Computed values

crystal & space group & case & method & remark & result \\
\hline
alpha-Al2O3 & R-3c & interstitial Au, charge 0, spin 1/2, about C1 symmetry, nucleus: Al with 5 O at 1.77 to 2.10 Å, 2.41 Å from the atom with the most spin & PBEsol on HSE06 geometries & this charge is never the stable one & quadrupole coupling eQVzz/h of ²⁷Al -6.68 MHz; net spin on the atom (in its Voronoi cell) 0.038 electrons \\
reaction Hf(CH3O)(MeCp)2(NH)* → Hf(CH3O)(MeCp)2* + NH* on Hf/N-terminated HfN(100) & - & - & r²SCAN+rVV10//rev-vdW-DF2 & the same calculation in rev-vdW-DF2 missed its lab check & activation barrier from the adsorbed reactant 1.27 eV \\
gaseous ZnC7H16O in the saturated vapor over solid Zn4(OCH2tBu)4(Et)4 & - & molecular crystal in the P42/n structure, primitive cell of 2 formula units & r²SCAN+rVV10//rev-vdW-DF2 & the same calculation in rev-vdW-DF2 missed its lab check on differences between like compounds; melting and decomposition are ignored; a very soft mode may overstate the entropy and pressure & mole fraction (at the temperature where the vapor pressure is 1 Torr) 0.33 \\
a 4-atom Bi cluster on monolayer WS2 & - & lowest form found, unreacted with the surface & HSE06+D3(BJ)//r²SCAN+rVV10 & the same calculation in r2SCAN+rVV10 missed its lab check & binding energy per atom against isolated adatoms (positive if bound) 1.88 eV; binding energy per atom against free atoms (positive if bound) 2.40 eV; energy to split into adsorbed clusters of 2 and 2 atoms 3.26 eV \\
saddle point for the gas-phase SiHF₂CH₃ + HF → SiHF₃ + CH₄ protonolysis reaction & - & singlet reaction channel & ωB97X-D3(BJ) & - & Si-C distance (breaking bond) 2.06 Å; Si-C Mayer bond order (breaking bond) 0.72; H-F distance (breaking bond) 1.22 Å; H-F Mayer bond order (breaking bond) 0.36; Si-F distance (forming bond) 1.90 Å; Si-F Mayer bond order (forming bond) 0.58 \\
a-In-Zn-O (cation ratio In:Zn = 1:3) & - & O atom (bonded to 2 In and 2 Zn; 2.91 Å from the defect) at an O vacancy holding one H (charge +1; as H on metal; the missing O was bonded to 1 In and 3 Zn; nearest metals Zn at 1.7 Å, Zn at 2.2 Å, In at 2.2 Å, Zn at 2.5 Å and Zn at 3.2 Å) & LAK on r²SCAN geometries & such values missed their lab check; a learned potential made the glass & quadrupole coupling C_Q of ¹⁷O 2.11 MHz \\
amorphous In-Ga-Zn oxide (In:Ga:Zn = 2:3:1) & - & In atom (bonded to 5 O; 3.41 Å from the defect) at an O vacancy holding one H (charge +1; as H on metal; the missing O was bonded to 2 In and 2 Ga; nearest metals Ga at 1.9 Å, Ga at 2.4 Å, In at 2.4 Å, In at 2.8 Å and In at 3.4 Å) & HSE06 on r²SCAN geometries & such values missed their lab check, which had only other elements; a learned potential made the glass & quadrupole coupling C_Q of ¹¹⁵In 319 MHz \\
ferroelectric Pca2_1 Hf₀.₅Zr₀.₅O₂(001) film sandwiched between O-terminated IrO₂(100) electrodes under short-circuit conditions & - & 8 cation planes thick, ordered alloy, rutile IrO2 strained to fit the film, abrupt single-domain model, polarization counted from cubic fluorite, with 1/2 O removed for each outermost cation at its top interface, polarized toward the top interface & r²SCAN+rVV10 & not checked against measurements; the film became distorted at an interface & mean out-of-plane polar cation-anion offset in the bulk 0.29 Å \\
the reaction Ru(hfac)2(CO)2* → Ru(CF3C(O)CC(CF3)O)(hfac)(CO)2* + H* on Ru(0001) precovered with 3.8 CO per nm² & - & 1.59 nm² cell, hfac: hexafluoroacetylacetonate & harmonic transition-state theory on r²SCAN+rVV10//rev-vdW-DF2 & the same calculation in rev-vdW-DF2 missed its lab check on clean surfaces' barriers; the barrier may be too high, as the path starts above the reactants' lowest state; may be too fast, as any rise to the separated fragments isn't counted & log10 of the forward rate constant in s⁻¹ (200 °C) 4.3; log10 of the forward rate constant in s⁻¹ (300 °C) 5.7; log10 of the forward rate constant in s⁻¹ (400 °C) 6.7 \\
reaction Ir(MeCp)(cod)* → Ir(MeCp)* + cod* on Ir(211) precovered with 1.1 (MeCp) per nm² & - & 1.82 nm² cell, cod: 1,5-cyclooctadiene & optB88-vdW//rev-vdW-DF2 & the same calculation in rev-vdW-DF2 missed its lab check on clean surfaces' barriers; DFT didn't follow the whole path; it binds differently on the clean surface; the clean surface's value is doubtful & energy of the transition state less that on the clean surface, both relative to the gas 0.73 eV \\
amorphous In-Ga-Zn oxide (In:Ga:Zn = 1:2:1) & - & O atom (bonded to 2 Ga and 1 Zn; 2.53 Å from the defect) at an O vacancy (charge 0; the missing O was bonded to 1 In and 2 Ga; nearest metals Ga at 1.5 Å, Ga at 1.8 Å, In at 2.9 Å, In at 2.9 Å and Zn at 3.2 Å) & LAK on r²SCAN geometries & such values missed their lab check; a learned potential made the glass & quadrupole coupling C_Q of ¹⁷O 5.06 MHz \\
Cu & Fm3̄m, no. 225 & cleavage along a (111) plane doped with Ga at Cu sites, Γ_Ga = 4.52 nm⁻² (1 per 4 primitive 2D cells), cell charge q = 0, cleavage between atomic planes spaced by 2.06 Å, pre-cleavage state with Ga in the host & r²SCAN & estimated from the stress that remains & expansion normal to the sheet 0.04 Å \\
outward diffusive transport of O at the mixed Co–Si termination of CoSi₂(110) & - & O areal density 1.2 nm⁻², from the energetically preferred site 2.15–4.3 Å below the surface to that in the top 2.15 Å & RPBE on rescaled rev-vdW-DF2 geometries & not checked against measurements; not the effective barrier, as the route passes a lower minimum that would trap the atom & energy of the saddle point relative to the starting site (without zero-point energy) 0.78 eV \\
wurtzite GaN & - & Fe(Ga)-Nᵢ, charge +1, spin 5/2, about C1 symmetry, nucleus: Ga with 4 N at 1.89 to 2.09 Å, 3.48 Å from the atom with the most spin & PBEsol on HSE06 geometries & a state with opposed spins is lower; not HSE06's ground state & quadrupole coupling eQVzz/h of ⁶⁹Ga 62.7 MHz; net spin on the atom (in its Voronoi cell) 0.030 electrons \\
clean 2×1-reconstructed Si(001) surface & - & band of the umbrella of SnH3 bonded to Ge (one mode per cell) at the reacting site after the step SnH4(g) → SnH3* + H* (at neighbouring atoms of two dimers in one row (bare Ge and bare Ge)), 2.4 nm² supercell & PBEsol & the product may have lower forms & harmonic wavenumber 609 cm-1 \\
ordered In₀.₇₅Al₀.₂₅As & P4̄3m, no. 215 & Ag(Al) defect, chemically ordered alloy & r²SCAN+rVV10 & this charge state isn't settled & distance from the Ag atom to its nearest neighbour, As (charge 0) 2.52 Å; displacement of the Ag atom from the lattice site (charge 0) 0.07 Å \\
clean Ge(001)-(2×1) apart from the reaction site & - & reaction SiH2Cl* → SiHCl* + H* (decomposition of an adsorbed fragment; the group's H moves to a surface Ge atom that is three or more bonds from its site, and its Si atom bonds to a surface Ge atom that is two bonds from its site) at the two atoms of one dimer (Ge-SiH2Cl and Ge-Cl), surface cell area 2.56 nm² & transition-state theory on RPBE//r²SCAN+rVV10 & r2SCAN+rVV10 missed its lab check on barriers; a higher saddle may lie on the way; a state with two lone dangling bonds may have a lower, spin-polarized form; other bonds change too; the reference surface relaxed to a lower form & log10 of the rate constant of crossing the barrier in s⁻¹ (300 °C) 1.9; log10 of the rate constant of crossing the barrier in s⁻¹ (400 °C) 3.6; log10 of the rate constant of crossing the barrier in s⁻¹ (500 °C) 4.8 \\
amorphous InGaZnO₄ surface with 6.9 OH groups per square nanometer & - & reaction O-H* + InEt3 → O-InEt2* + C2H6 (first ligand exchange), 1.16 nm² surface cell & r²SCAN+rVV10 & one patch of a glass that a learned potential made; charges from the smooth valence density & Bader charge of the reacting H atom at the transition state 0.44 e; Bader charge of the reacting In atom at the transition state 1.32 e; Bader charge of the reacting C atom at the transition state -0.37 e \\
zincblende GaAs & F4̄3m, no. 216 & Be(Ga)-V(As), charge -1, spin 1/2, about Cs symmetry, nucleus: Ga with 4 As at 2.45 to 2.46 Å, 4.13 Å from the atom with the most spin, mean of 2 alike & DD-PBE0 on HSE06 geometries & this charge is never the stable one; the isotropic part lacks core polarization & isotropic ⁶⁹Ga hyperfine coupling a 157 MHz; axial ⁶⁹Ga hyperfine coupling b (A∥ = a + 2b) 5.68 MHz \\
a free-standing (011) film of 8 cation layers cut from polar orthorhombic (Pca21) Hf0.5Zr0.5O2 & - & polar axis c, Hf and Zr in alternate planes, at +1.5% biaxial strain, bare & r²SCAN+rVV10 & not checked against measurements & in-plane stress along the cell's 5.33 Å edge (of the equally strained bulk crystal, positive if tensile) 5.83 GPa; in-plane stress perpendicular to the cell's 5.33 Å edge (of the equally strained bulk crystal, positive if tensile) 4.96 GPa; in-plane shear stress magnitude along the cell's 5.33 Å edge (of the equally strained bulk crystal) 0.04 GPa \\
abstraction reaction Ga(C₂H₅)₃ + Br → Ga(C₂H₄)(C₂H₅)₂ + HBr in the gas phase & - & - & transition-state theory with Eckart tunneling on PBE0-D3(BJ)//ωB97X-D3(BJ) & the pair may be trapped as a complex & log10 of the rate constant in cm³ molecule⁻¹ s⁻¹ (100 °C, high-pressure limit) -11.1; log10 of the rate constant in cm³ molecule⁻¹ s⁻¹ (200 °C, high-pressure limit) -11.3; log10 of the rate constant in cm³ molecule⁻¹ s⁻¹ (300 °C, high-pressure limit) -11.3; log10 of the rate constant in cm³ molecule⁻¹ s⁻¹ (400 °C, high-pressure limit) -11.3 \\
clean (101̄0) surface of wurtzite ZnO & - & Ge atom (in GeH3; bonded to 3 H, and to O of the surface) of reacted GeH4 (split into GeH3 (on O) and H (on Zn)), coverage 0.75 × 10¹⁴ cm⁻² & HSE06 ΔSCF on r²SCAN+rVV10 geometries & not checked against measurements; a 3p hole stands in for the 3d one; other products may be lower & core-level Ge 3d5/2 binding-energy shift (relative to Ge bonded to 4 H in gaseous GeH4) -0.24 eV \\
the reaction H2O* → OH* + H* on Mo(321) precovered with 3.0 (CH3)3CN per nm² & - & 1.67 nm² cell & r²SCAN+rVV10//rev-vdW-DF2 & the same calculation in rev-vdW-DF2 missed its lab check on clean surfaces' barriers; the layer rearranges into a lower form than its reference; the layer has a lower arrangement that the search missed; counts from the reactant's rearranged layer; the top may be too high, as its layer is in a higher form than the reactant's; the search may have missed a lower arrangement of the layer & activation barrier from the adsorbed reactant 0.35 eV \\
N on O's site with added F near the interface of amorphous SiO₂ on amorphous InGaZnO₄ (model 2) & - & depth in a-InGaZnO₄ = 3.5 Å, relative to interface 1 & r²SCAN & one site in one model; a metastable level in HSE06; the glass itself may hold the carrier; includes a wider rearrangement of the stack; an unsure charge correction; the same calculation in HSE06 missed its lab check & transition level above valence band of amorphous InGaZnO4 (+6/+5) 0.92 eV \\
Be dissolved interstitially in low-k organosilicate glass (SiCOH) with two CH3 groups for every three Si & - & net charge 0, mean of per-cell minimum-energy sites & HSE06 on r²SCAN geometries & not checked against measurements; the glass is a bond-switching model & solution energy (against a free Be atom) -2.68 eV \\
ferroelectric orthorhombic HfO₂ & - & Y(Hf)-Y(Hf), charge -1, spin 1/2, about C1 symmetry, nucleus: Hf with 7 O at 2.05 to 2.21 Å, 2.12 Å from the atom with the most spin & DD-PBE0 on HSE06 geometries & this charge is never the stable one; the electron may be partly the host's own; the isotropic part lacks core polarization & isotropic ¹⁷⁷Hf hyperfine coupling a -17.9 MHz; axial ¹⁷⁷Hf hyperfine coupling b (A∥ = a + 2b) -0.63 MHz \\
breakup of surface-bound HCN into an adsorbed CH fragment and one nitrogen adatom on the scandium/silicon-terminated (010) face of ScSi (c the shortest axis, b the longest) & - & - & harmonic transition-state theory on optB88-vdW//rev-vdW-DF2 & the same calculation in rev-vdW-DF2 missed its lab check on barriers & log10 of the forward rate constant in s⁻¹ (200 °C) 3.5; log10 of the forward rate constant in s⁻¹ (300 °C) 5.1; log10 of the forward rate constant in s⁻¹ (400 °C) 6.3; log10 of the reaction probability per collision from the gas (300 °C) 0.0 \\
4H-SiC & P63mc & Ca on C's site, 4H polytype, hexagonal (h) C site, charge +2, Ca relaxed off the site, no free-carrier scattering, averaged over directions & r²SCAN + T-matrix and Boltzmann transport & this method missed its lab check on dopants that give free carriers; the defect's scattering is probably a little low; may not be converged in the phonon mesh; rough, as its electronic state depends on the k-points & threshold defect concentration (lowering the lattice thermal conductivity at 300 K by 10%) 1.6e+18 cm⁻³; threshold defect concentration (lowering the lattice thermal conductivity at 300 K by 50%) 3.3e+19 cm⁻³ \\
anatase TiO₂ & - & V(Ti) defect, net spin moment: 1 μB for charge -1, 0 μB for charge -2, metastable defect configuration for charge -1 & HSE06 & one charge is never the lowest (negative U) & transition level above valence band (-1/-2) 1.85 eV; transition level below conduction band (-1/-2) 1.82 eV \\
non-crystalline Y₂O₃ & - & one Ar atom, at the migration bottleneck of one glass model, centred 1.69 Å from the nearest atom before gas insertion, tightest contact 2.68 Å from guest Ar to host O & rev-vdW-DF2 on r²SCAN+rVV10 geometries & not checked against measurements; a learned potential made the glass; bonds of the glass change; what the saddle joins is unconfirmed; a lower path may be missing; the top is approximate, as no saddle converged & barrier to permeation (highest point of the easiest path through the glass, relative to the free gas) 3.90 eV; barrier to diffusion (highest point of the easiest path through the glass, relative to the lowest site) 3.26 eV \\
Ti₂AlC & P6₃/mmc, no. 194 & Li(Al) defect & RPBE on r²SCAN geometries & not checked against measurements; a structure wasn't relaxed in its final electronic state & solution energy (against bulk Li and bulk Al) 1.68 eV \\
unsupported (1̄11) nanosheet comprising 6 cationic layers of m-ZrO₂ (P21/c) & - & bare film, 1 Zr replaced by Y with 1 H at interstitial sites per 44 Å², dopants one cation layer below the surface & LDA on r²SCAN+rVV10 geometries & the same calculation in r2SCAN+rVV10 missed its lab check & segregation energy from the film's middle (negative if favorable) -0.001 eV per Y \\